Simulation summary

| Compound | Space group | Functional | Remark | Energy of mixing ΔE_mix (reference states: HfVO4 and HfTiO4, both in space group I41md) [meV per atom] |
|---|---|---|---|---|
| Hf2O8TiV | Imm2 | TPSS | doubtful: it includes the strain energy of another functional's geometry | 11.77 |